Task: estimate the r2SCAN result for LiSr2BiS4 (space group Imma).
Answer: formation energy per atom -1.60 eV/atom

Q: What does r2SCAN give for Pd8ScSb2 (space group C2/m)?
A: The formation energy per atom is -0.56 eV/atom.

Task: estimate the r2SCAN+rVV10 result for AlSAt (space group Pca21).
Answer: formation energy per atom -0.92 eV/atom

Q: What does r2SCAN give for Sn8Ni7 (space group P2/m)?
A: The formation energy per atom is -0.18 eV/atom.

Q: What does r2SCAN give for NiScY2 (space group Imm2)?
A: The formation energy per atom is -0.14 eV/atom.

Q: What does r2SCAN+U give for PuPbAgCl6 (space group P42nm)?
A: The formation energy per atom is -1.66 eV/atom.

Task: estimate the r2SCAN result for Y8Sn5Ge (space group I-4).
Answer: formation energy per atom -0.90 eV/atom

Q: What does r2SCAN give for LaScS2 (space group R3m)?
A: The formation energy per atom is -2.19 eV/atom.

Q: What does r2SCAN give for Cu2CaBaAs2 (space group P-3m1)?
A: The formation energy per atom is -0.92 eV/atom.

Q: What does r2SCAN+rVV10 give for Pu2LiCl8 (space group C2/m)?
A: The formation energy per atom is -2.25 eV/atom.

Task: estimate the r2SCAN+rVV10 result for Ba3Se2Br2 (space group C2/m).
Answer: formation energy per atom -2.36 eV/atom

Task: estimate the r2SCAN result for ZrAl7 (space group Fm-3m).
Answer: formation energy per atom -0.17 eV/atom